{"formula": "β-Si₃N₄", "sg": "#176", "case": "nearest-neighbor C_Si–Hf_Si pair, charge -3, spin 1/2, about C1 symmetry, nucleus: N with 3 Si at 1.69 to 1.81 Å, 2.67 Å from the atom with the most spin", "xc": "HSE", "spin-up minus spin-down p occupation in the atom's PAW sphere [electrons]": 0.015}